Calculated properties

formula	space group	functional	result
monoclinic Ba2Ni2Al	C2/c	r2SCAN	magnitude of the Ni quadrupole coupling constant 7.05 MHz; Ni NQR frequency ν_NQR (highest line) 3.58 MHz; electric field gradient (EFG) V_zz at aluminum nuclei -2.04 ×10²¹ V/m²; aluminum electric field gradient (EFG) asymmetry parameter 0.32; magnitude of the Al quadrupole coupling constant 7.25 MHz; Al NQR frequency ν_NQR (highest line) 2.13 MHz
K2InBiO	P21/m	r²SCAN+rVV10	magnitude of the Bi quadrupole coupling constant 283 MHz; Bi NQR frequency ν_NQR (highest line) 47.2 MHz; electric field gradient (EFG) V_zz at oxygen nuclei 7.18 ×10²¹ V/m²; oxygen electric field gradient (EFG) asymmetry parameter 0.06; magnitude of the O quadrupole coupling constant 4.45 MHz; O NQR frequency ν_NQR (highest line) 1.33 MHz
monoclinic BaSr2OsO6(O2)	P2/m	r2SCAN	magnitude of the Sr quadrupole coupling constant 18.8 MHz; Sr NQR frequency ν_NQR (highest line) 3.06 MHz
tetragonal Ti2PtGa2	P4/mbm	r2SCAN	magnitude of the Ga quadrupole coupling constant 12.7 MHz; Ga NQR frequency ν_NQR (highest line) 6.51 MHz
monoclinic C13H10Cl2N2O	C2/c	r²SCAN+rVV10	magnitude of the N quadrupole coupling constant 4.41 MHz; N NQR frequency ν_NQR (highest line) 3.64 MHz; electric field gradient (EFG) V_zz at chlorine nuclei 34.7 ×10²¹ V/m²; chlorine electric field gradient (EFG) asymmetry parameter 0.13; magnitude of the Cl quadrupole coupling constant 68.6 MHz; Cl NQR frequency ν_NQR (highest line) 34.4 MHz
tetragonal Ca2EuCu2O4Cl2	I4/mmm	r²SCAN+U	magnitude of the Cu quadrupole coupling constant 8.51 MHz; Cu NQR frequency ν_NQR (highest line) 4.27 MHz; electric field gradient (EFG) V_zz at oxygen nuclei 7.96 ×10²¹ V/m²; oxygen electric field gradient (EFG) asymmetry parameter 0.26; magnitude of the O quadrupole coupling constant 4.93 MHz; O NQR frequency ν_NQR (highest line) 1.46 MHz
tetragonal GeV4S8	I-4m2	r2SCAN	magnitude of the V quadrupole coupling constant 2.50 MHz; V NQR frequency ν_NQR (highest line) 0.526 MHz
BaAsN	C2/m	r²SCAN+rVV10	magnitude of the As quadrupole coupling constant 184 MHz; As NQR frequency ν_NQR (highest line) 92.6 MHz; electric field gradient (EFG) V_zz at nitrogen nuclei -8.81 ×10²¹ V/m²; nitrogen electric field gradient (EFG) asymmetry parameter 0.17; magnitude of the N quadrupole coupling constant 4.36 MHz; N NQR frequency ν_NQR (highest line) 3.45 MHz
orthorhombic GeNF	Cmc2_1	r²SCAN+rVV10	magnitude of the N quadrupole coupling constant 4.55 MHz; N NQR frequency ν_NQR (highest line) 3.43 MHz; electric field gradient (EFG) V_zz at fluorine nuclei 16.0 ×10²¹ V/m²; fluorine electric field gradient (EFG) asymmetry parameter 0.21
CuMnAsS4	Imma	r2SCAN	magnitude of the Mn quadrupole coupling constant 3.06 MHz; Mn NQR frequency ν_NQR (highest line) 0.899 MHz; electric field gradient (EFG) V_zz at arsenic nuclei 1.84 ×10²¹ V/m²; arsenic electric field gradient (EFG) asymmetry parameter 0.29; magnitude of the As quadrupole coupling constant 13.9 MHz; As NQR frequency ν_NQR (highest line) 7.03 MHz
monoclinic La6SbTe3S2	C2/m	r²SCAN+rVV10	magnitude of the S quadrupole coupling constant 0.543 MHz; S NQR frequency ν_NQR (highest line) 0.282 MHz
monoclinic C11H9BrN4S	Pc	r²SCAN+rVV10	magnitude of the Br quadrupole coupling constant 541 MHz; Br NQR frequency ν_NQR (highest line) 271 MHz
cubic CaCu3Co4O12	Im-3	r²SCAN+U	magnitude of the Cu quadrupole coupling constant 71.3 MHz; Cu NQR frequency ν_NQR (highest line) 35.8 MHz; electric field gradient (EFG) V_zz at cobalt nuclei -0.87 ×10²¹ V/m²; cobalt electric field gradient (EFG) asymmetry parameter 0.63; magnitude of the Co quadrupole coupling constant 8.87 MHz; Co NQR frequency ν_NQR (highest line) 1.82 MHz
MnS2	Pnnm	r2SCAN	magnitude of the S quadrupole coupling constant 7.21 MHz; S NQR frequency ν_NQR (highest line) 4.01 MHz
tetragonal Sr4OF6	P4_2/nmc	r2SCAN	magnitude of the O quadrupole coupling constant 1.18 MHz; O NQR frequency ν_NQR (highest line) 0.354 MHz
triclinic C16H10Br2F4N6O2	P-1	r²SCAN+rVV10	magnitude of the Br quadrupole coupling constant 638 MHz; Br NQR frequency ν_NQR (highest line) 320 MHz